| crystal | space group | method | magnetic moment per atom [μ_B/atom] |
|---|---|---|---|
| trigonal Tl2S | P-3m1, trigonal | HSE06+D3 | 0.00 |